1. monoclinic As2Se3 in P21/c, B on Se's site, on the 4e site with 2 As neighbours at a mean 2.41 Å: r2SCAN+rVV10 B–As nearest-neighbour bond length for charge +1 2.04 Å, B off-site displacement, q = +1 1.88 Å, B–Se nearest-neighbour bond length for charge -1 2.03 Å, B off-site displacement, q = -1 2.03 Å
2. In3AlAs4 in P-43m, B on In's site, an ordered alloy: r2SCAN+rVV10 B–As nearest-neighbour bond length for charge 0 2.17 Å, B off-site displacement, q = 0 0.02 Å